Calculated properties

Compound & System & Functional & Remark & Ionization energy of occupied level 1, counted from the highest, degenerate levels grouped [eV] & Ionization energy of occupied level 2, counted from the highest, degenerate levels grouped [eV] & Ionization energy of occupied level 3, counted from the highest, degenerate levels grouped [eV] & Ionization energy of occupied level 4, counted from the highest, degenerate levels grouped [eV] & Ionization energy of occupied level 5, counted from the highest, degenerate levels grouped [eV] & Ionization energy of occupied level 6, counted from the highest, degenerate levels grouped [eV] \\
\hline
gaseous Ta(NtBu)Br2 & name: dibromo(tert-butylimido)tantalum & G0W0@ωB97X-D3(BJ)//ωB97X-D3(BJ) & not checked against measurements & 8.1 & 9.5 & 10.0 & 11.1 & 11.3 & 12.1 \\